* orthorhombic ordered Mg₀.₅Zn₀.₅Se (Pmm2, No. 25): r2SCAN volume 24.4 Å³ per atom